First-principles data

GaAs(110) with a single OH on each outermost Ga and a single H on each outermost As, recoil ejection of AsH from the surface, one run with AsH recoiling as a unit at an initial 8.669 eV along the outward normal, bound to the surface by 3 As–Ga bonds, its As starting 2.08 Å below the uppermost atom, 1.35 nm² supercell at 0 K; r²SCAN molecular dynamics; sphere-integrated magnetic moment on the AsH fragment after 120.49 fs 0.70 μ_B; sphere-integrated magnetic moment on the AsH fragment after 151.02 fs 0.83 μ_B; sphere-integrated magnetic moment on the AsH fragment after 182.52 fs 0.82 μ_B